1. NdGeH [Cmcm]: r2SCAN, with independent particles extinction coefficient κ of the film at a wavelength of 193 nm 2.07, refractive index n of the film at 193 nm 1.50